DFT results

crystal	symmetry	system	functional	energy of cleavage [J m-2]
MoAsBr	R3m, No. 160	sheet, 2 layers thick	PBE+D3(BJ)	0.91
orthorhombic GeS	-	sheet, 2 layers thick	DFT-LDA	0.54